Computed values

1. bond scission of adsorbed RuO(C2H5)F3 that gives RuO(C2H4)F3* and H* on ruthenium (0001): harmonic transition-state theory on RPBE//rev-vdW-DF2 log10 of the forward rate coefficient in s⁻¹ at 200 °C 3.2, log10 of the forward rate coefficient in s⁻¹ at 300 °C 4.8, log10 of the forward rate coefficient in s⁻¹ at 400 °C 6.0, log10 kb (s⁻¹ per site, unit coverages) at 300 °C 4.9
2. amorphous InGaZnO4 quenched at 3 K/ps, Ga atom (bonded to 5 O; 1.66 Å from the defect) at an O vacancy (charge +2; the missing O was bonded to 3 Ga; nearest metals Ga at 1.7 Å, Ga at 2.1 Å, Ga at 2.7 Å, Ga at 2.7 Å and In at 3.3 Å): LAK on r2SCAN geometries (remark: such values missed their lab check; a learned potential made the glass; includes a lasting rearrangement of the glass) ⁷¹Ga QCC (C_Q) -10.8 MHz
3. titanium-doped ZrO2 in the polar Pca2_1 phase, Ti on 6.25% of cation sites, (001) film at +1% biaxial strain, one quasi-random Zr30Ti2O64 cell, uniform polarization reversal through the tetragonal structure: DFT-PBEsol (remark: not checked against measurements; the tetragonal structure is distorted) energy of the switched state referenced to the as-built state, dopants staying on the same sites 2.9 meV per formula unit, half the switched polarization along c 48.5 μC/cm2
4. tetragonal (P42/nmc) Hf0.5Zr0.5O2 with uncompensated vacancies on 3.12% of the O sites, stress-free, one quasi-random Hf16Zr16O62 cell: r2SCAN+rVV10 volume per cation 33.13 Å³
5. Ti-site co-substituted SrTiO3 perovskite (1 Al + 1 Nb, 4-f.u. cell), lowest arrangement found, stress-free, space group P4/m: r2SCAN+rVV10 (remark: not checked against measurements) calculated energy gap 1.90 eV
6. solid Ru(C5H4I)(C5H5) (C5H4I has SMILES Ic1cc[cH-]c1), molecular crystal, space group Pc, 4 formula units per primitive cell, hypothetical packing copied from the Fe analogue: PBE0-D4//rev-vdW-DF2 (remark: the same calculation in rev-vdW-DF2 missed its lab check on differences between like compounds) static-lattice sublimation energy 93.3 kJ/mol, enthalpy of sublimation at 298 K, estimated as the static sublimation energy minus 2RT 88.4 kJ/mol, D4 dispersion contribution to the static sublimation energy 99.2 kJ/mol
7. gas-phase reaction Mo(NtBu)2Br2 → Mo(NtBu)2Br + Br: a collision-limit estimate on ωB97M(2)//PBE0-D3(BJ) (remark: not checked against measurements) upper-limit estimate of log10(k∞ / s⁻¹) at T = 200 °C -22.1, upper-limit estimate of log10(k∞ / s⁻¹) at T = 300 °C -15.2, upper-limit estimate of log10(k∞ / s⁻¹) at T = 400 °C -10.3
8. hydroxylated monoclinic ZrO2(001) surface (7.5 bridging OH/nm²), surface Zr atom (bonded to 6 O, and to Cl of the adsorbate; 1.1 Å below the adsorbate-free surface's top heavy atom) beside the adsorbed product of the step O-H* + HfCl4 → O-HfCl3* + HCl, coverage 0.93 per nm²: r2SCAN ΔSCF on r2SCAN+rVV10 geometries (remark: its lab check passed, but had no case like this; its calibration, in a metal, may not carry over; the product may have lower forms; less sure for a transition metal in a compound) zirconium 3d5/2 ionisation energy referred to the adsorbate-free surface's vacuum level after calibration against a single measured line 186.57 eV
9. gaseous SiFI3: PBE0-D3(BJ) R(Si-F) 1.59 Å, R(Si-I) 2.42 Å
10. gas-phase dissociative electron attachment e⁻ + RuMeF → RuMe⁻ + F: B2GP-PLYP-D3(BJ)//ωB97X-D3(BJ) (remark: not checked against measurements) thermochemical threshold at 0 K 3.93 eV
11. gas-phase dissociative electron attachment e⁻ + InMe(nBu) → InMe⁻ + nBu: PBE0-D3(BJ)//ωB97X-D3(BJ) (remark: not checked against measurements) thermochemical threshold at 0 K 0.70 eV
12. gaseous AsOBr2, name: dibromooxoarsenic: ωB97X-D3(BJ) harmonic frequency 1 of 6 (lowest to highest) 98 1/cm, harmonic frequency 2 of 6 (lowest to highest) 180 1/cm, harmonic frequency 3 of 6 (lowest to highest) 192 1/cm, harmonic frequency 4 of 6 (lowest to highest) 291 1/cm, harmonic frequency 5 of 6 (lowest to highest) 323 1/cm, harmonic frequency 6 of 6 (lowest to highest) 922 1/cm
13. bare NiSi(010), in the setting Pnma, whose b is the shortest axis versus amorphous SiO2 with 4.1 OH per nm², initial uptake of tricarbonyl(trimethylenemethane)ruthenium after the inhibitor (dimethylamino)trimethylsilane (100 Pa; a full layer wherever it stays), precursor at 10 Pa: transition-state theory on rev-vdW-DF2//r2SCAN+rVV10 (no better than guessing on published processes) (remark: this method missed its lab check on sticking probabilities; first steps on ideal surfaces, not a film's selectivity; one patch of a glass that a learned potential made; the limits are for a further step that takes 1 s or no time; the reference surface relaxed to a lower form; the slab has a lower form; this approach missed its lab check on selectivity; uptake on NiSi(010) may be too low; uptake on SiO2 is rough) lower bound of log10 of the NiSi(010)-to-SiO2 uptake-rate ratio at 150 °C 35.8, lower bound of log10 of the NiSi(010)-to-SiO2 uptake-rate ratio at 250 °C 26.4, upper limit of the base-10 logarithm of the uptake rate on NiSi(010) relative to SiO2 at 150 °C 41.1, upper limit of the base-10 logarithm of the uptake rate on NiSi(010) relative to SiO2 at 250 °C 35.2
14. gaseous VO(NH2), name: amidooxovanadium: ωB97X-D3(BJ) zero-point vibrational energy 0.730 eV, lowest harmonic vibrational frequency 138 1/cm, harmonic wavenumber of the highest-frequency mode 3646 1/cm
15. dinickel silicide (Pnma), nickel vacancy (VNi), site of multiplicity 4 and symmetry .m., lowest such form found: DFT-r2SCAN ΔV_rel, 144-site supercell -4.3 Å³
16. tetragonal (P4mm) PbTiO3(001) sandwiched between SrO-terminated SrRuO3(001) electrodes under short-circuit conditions, 17 cation planes thick, ending in TiO2, cubic perovskite SrRuO3 strained to fit the film, abrupt single-domain model, with Hf in place of all the outermost cations at its top interface: RPBE on r2SCAN+rVV10 geometries (remark: not checked against measurements; sensitive to spin; a band edge is near the Fermi level in r2SCAN+rVV10, so carriers may spill into the film; carriers spilled into the film in r2SCAN+rVV10, so barriers and fields reflect a pinned band edge, not the interface) polarisation-induced change in mean electron barrier Δφn (both interfaces, up state minus down state) 0.44 eV